First-principles data

Compound & Symmetry & Method & Result \\
\hline
ScKSnS4 & #74 & DFT (PBEsol) & cell volume per atom 25.5 Å³ per atom \\
Hg8SeTe7 & R3m & DFT (PBEsol) & calculated band gap 0.00 eV \\